With DFT-r2SCAN, we obtain for the Ca-vacancy pair (CaAl–VAl) in AlN (net spin 1 μB at charge -1 and 2 μB at charge -2, in a metastable form at charge -2) (remark: the spin is unsure; the pair isn't bound at some charges; this method missed its lab check) a transition level above valence band (-1/-2) of 3.58 eV and a transition level below conduction band (-1/-2) of 1.33 eV.
With DFT-HSE06, we obtain for the Be-vacancy pair (BeB–VN) in c-BN (in its lowest form at each charge) (remark: not checked against measurements) a transition level above valence band (+2/+1) of 1.01 eV, a pressure coefficient of the transition level's height above the valence band (+2/+1) of -17 meV/GPa and a pressure coefficient of the transition level's depth below the conduction band (+2/+1) of 20 meV/GPa.
Calculations on an O atom (neighbours Zn at 2.00 Å (which has 4 O), Zn at 2.01 Å (4 O), In at 2.14 Å (6 O), In at 2.34 Å (6 O)) in amorphous indium gallium zinc oxide with an atomic ratio of In:Ga:Zn = 5:1:6 (defect-free, quenched sample 6, 1 eV broadening, energy scale calibrated to ZnO's measured peak) with r2SCAN with half a core hole (remark: not checked against measurements; a learned potential made the glass) yield a peak cross-section of the O K-edge absorption (1st of 2 peaks) of 1.04 Mb and a peak cross-section of the O K-edge absorption (2nd of 2 peaks) of 1.31 Mb.
With DFT-HSE06, we obtain for Au at an interstitial site (Au$_{i}$) in AlSb (with the pure elements as reservoirs) (remark: a lower state may be missing; not checked against measurements) a formation energy with Fermi level in mid gap of 1.50 eV, a most stable charge with Fermi level in mid gap of 1 e, a formation energy with Fermi level at valence band top (charge +1) of 0.62 eV and a formation energy with Fermi level at valence band top (charge -1) of 2.63 eV.